Task: estimate the r2SCAN+rVV10 result for P42/nmc tetragonal ZrO2, Sc on 6.25% of cation sites, compensating O vacancies on 1.56% of O sites (in-plane cell vectors of the polar phase's (111) plane scaled by -1% biaxial strain, own orientation of lowest energy, one special quasi-random Zr30Sc2O63 cell).
Answer: mean Born effective charge on Sc atoms 3.99 e, mean Born effective charge on Zr atoms 5.42 e and mean Born effective charge on O atoms -2.71 e